Within LC-ωPBE-D3(BJ)/SMD//B3LYP-D4 with no outer waters, the aqueous conversion of [SbCl3(OH)]⁻ (seesaw, singlet) to [SbCl3(OH)(H2O)]⁻ (square pyramidal, singlet) (reaction balanced with liquid water) (remark: not checked against measurements) is found to have a standard-state Gibbs free energy change (25 °C) of 13.9 kJ mol⁻¹.
Within LC-ωPBE-D3(BJ)/SMD//B3LYP-D4 with no outer waters, the aqueous conversion of [Mg(C2H4O7P2)(H2O)4]²⁻ (octahedral, singlet, ligand bound by 2 phosphoryl O, protonated at alcohol O) to [Mg(C2H5O7P2)(OH)(H2O)]²⁻ (tetrahedral, singlet, ligand bound by 2 phosphoryl O, protonated at alcohol O and phosphoryl O) (balanced by liquid water; ligand, in any protonation state: 1-hydroxyethane-1,1-diphosphonate) (remark: not checked against measurements) is found to have a standard-state Gibbs free energy change (25 °C) of 18.5 kJ mol⁻¹.
Within LC-ωPBE-D3(BJ)/SMD//B3LYP-D4 with no outer waters, the aqueous conversion of [MoO2(C2H3O3)(OH)(H2O)] (distorted octahedral, singlet, ligand bound by 1 alcohol OH and 1 carboxyl O, protonated at coordinated alcohol O) to [MoO2(C2H3O3)(OH)] (trigonal bipyramidal, singlet, ligand bound by 1 alcohol O and 1 carboxyl O, protonated at carboxyl O) (balanced by liquid water; ligand, in any protonation state: glycolate) (remark: not checked against measurements) is found to have a standard-state Gibbs free energy change (25 °C) of -1.8 kJ mol⁻¹.
the aqueous conversion of [MoO3(C2H3O2)(OH)]²⁻ (distorted trigonal bipyramidal, singlet, ligand bound by 1 carboxyl O) to [MoO3(C2H3O2)(OH)(H2O)]²⁻ (octahedral, singlet, ligand bound by 1 carboxyl O) (balanced by liquid water; ligand, in any protonation state: acetate) was studied in r2SCAN-D4/SMD//B3LYP-D4 with no outer waters (remark: not checked against measurements), where its standard-state Gibbs free energy change (25 °C) equals 11.6 kJ mol⁻¹.
Within ωB97M-V/SMD//B3LYP-D4 with no outer waters, the aqueous conversion of [In(C2H6O7P2)(OH)(H2O)3] (octahedral, singlet, ligand bound by 2 phosphoryl O, protonated at alcohol O and phosphoryl O ×2) to [In(C2H5O7P2)(H2O)4] (pentagonal bipyramidal, singlet, ligand bound by 3 phosphoryl O, protonated at alcohol O and phosphoryl O) (balanced by liquid water; ligand, in any protonation state: 1-hydroxyethane-1,1-diphosphonate) (remark: not checked against measurements) is found to have a standard-state Gibbs free energy change (25 °C) of 16.4 kJ mol⁻¹.
Within PBE0-D3(BJ)/SMD//B3LYP-D4 with no outer waters, the aqueous conversion of [Co(C6H5O3)(H2O)4]⁺ (octahedral, quartet, ligand bound by 1 carbonyl O and 1 phenolic O) to [Co(C6H5O3)(H2O)3]⁺ (trigonal bipyramidal, quartet, ligand bound by 1 carbonyl O and 1 phenolic O) (balanced by liquid water; ligand, in any protonation state: maltolate) (remark: not checked against measurements) is found to have a standard-state Gibbs free energy change (25 °C) of 6.9 kJ mol⁻¹.
Within LC-ωPBE-D3(BJ)/SMD//B3LYP-D4 with no outer waters, the aqueous conversion of [Sb(H2SiO4)(OH)2(H2O)]⁻ (seesaw, singlet, ligand bound by 1 O, protonated at O ×2) to [Sb(H2SiO4)(OH)2]⁻ (trigonal pyramidal, singlet, ligand bound by 1 O, protonated at O ×2) (balanced by liquid water; ligand, in any protonation state: silicate) (remark: not checked against measurements) is found to have a standard-state Gibbs free energy change (25 °C) of -1.4 kJ mol⁻¹.
the [SnCl$_{3}$(OH)$_{2}$(H$_{2}$O)]⁻(aq) → [SnCl$_{3}$(OH)$_{2}$]⁻(aq) step (octahedral → TBP, both in the singlet state) (reaction balanced with liquid water) was studied in LC-ωPBE-D3(BJ)/SMD//B3LYP-D4 with no outer waters (remark: not checked against measurements), where its standard-state Gibbs free energy change (25 °C) equals -0.6 kJ mol⁻¹.